Computed values

formula	space group	system	functional	remark	result
Bi4As3	R-3m	neutral Bi vacancy (6-fold site), 28-atom cell	DFT-HSE06	-	DOS near E_F (about ±0.4 eV) 0.444 states/eV per atom
HgBaKSb	F-43m, no. 216	-	r2SCAN+rVV10	-	V/N 35.0 Å³/atom
ScSb5Se6Te3	Cm, no. 8	isolated sheet, 1-layer	rVV10	doubtful	conduction band minimum below the vacuum level 4.14 eV
CuScOS	P4/nmm, no. 129	-	SevenNet-l3i5+D3(BJ) (machine-learned potential)	-	formation energy -1.98 eV atom⁻¹
Ni2PtCo3Fe4	Amm2, no. 38	(010)-oriented surface, 5.4 Å thin film	DFT-PBEsol	-	mean NN distance 2.445 Å; separation of the film's two opposite outermost atomic planes 3.690 Å; min. internuclear distance 2.385 Å
Cu3SrO4	Pm-3n, no. 223	neutral F interstitial, pure-element reservoirs, 32-atom supercell	DFT-PBEsol	-	ΔE_f -0.35 eV
VCrIr6	P-6m2	-	TASK	-	DOS near E_F (about ±0.4 eV) 0.611 states/eV per atom
Bi2ZnO6	P-31m, no. 162	(10-11)-oriented surface, 9.7 Å thin film	DFT-HSE06	-	VBM depth below vacuum 8.44 eV
AuLa	-	slab model of the (001) surface, approx. thickness 9 Å, Ag instead of the outermost Au	v2-sregTM	-	vacuum work function 2.99 eV
calcite-type FeBO3	R-3c	neutral B-on-Fe antisite, 40-atom cell	DFT-HSE06	-	calculated largest E_g near the Fermi energy 3.518 eV; calculated energy gap between occupied and unoccupied states 3.518 eV; net spin magnetisation per cell 5 μ_B; maximum site-projected spin moment 4.246 μ_B
Ni3CoCa4O4	Fmmm, no. 69	-	DFT-PBEsol	-	DOS near E_F (about ±0.4 eV) 0.385 states/eV per atom; spin polarisation near the Fermi level -48.42 %; maximum site-projected spin moment 0.933 μ_B; mixing enthalpy with respect to P42/mmc CaNiO and P42/mmc CaCoO 8.735 meV/atom
ordered Mg0.4Cd0.2Zn0.4S	I-4m2, no. 119	(100)-oriented surface, 7.8 Å thin film	DFT-r2SCAN	-	conduction band minimum below the vacuum level 3.47 eV
SnSiGe2	P3m1	-	DFT-HSE06	-	calculated energy gap between occupied and unoccupied states 0.072 eV
HgCuF5	P-1, no. 2	Br substitutional on F (next to 2 Cu), substituted fraction x = 1/20	DFT-PBEsol	-	energy of substitution 1.73 eV
AlIn2VO6	R3, no. 146	neutral In vacancy (site 2 of 2), pure-element reservoirs, 40-atom supercell	DFT-PBEsol	-	ΔE_f 0.36 eV
OsK2Cs2O4	C2/m, no. 12	(010)-oriented surface, 9.6 Å thin film	DFT-r2SCAN	-	VBM depth below vacuum 2.52 eV